| compound | case | method | remark | result |
|---|---|---|---|---|
| OH-terminated α-cristobalite SiO2(101) with 4.9 OH nm⁻² as single silanols | reaction O-Ta(NtBu)(NMe2)2* + NH3 → O-Ta(NtBu)(NH2)(NMe2)* + HNMe2 (co-reactant's ligand exchange; following O-H* + Ta(NtBu)(NMe2)3 → O-Ta(NtBu)(NMe2)2* + HNMe2; the grafted Ta is bonded to one O of the surface), 1.63 nm² surface cell | HSE06-D3(BJ)//r2SCAN+rVV10 | - | E_LUMO of the reacted slab vs. vacuum (any gas-phase product removed) -0.91 eV |
| Ge(100)-(2×1), with one F on each dimer atom | etch step (*Ge)2(*GeF)GeF + MeOH(g) → (*Ge)2(*GeF)Ge(OCH3) + HF(g) (MeOH replacing F), 1.28 nm² cell | HSE06-D3(BJ)//r2SCAN+rVV10 | its k-points omit Γ, so the gap may be too wide | slab LUMO energy vs. vacuum after reaction, with any gas-phase product removed -5.32 eV |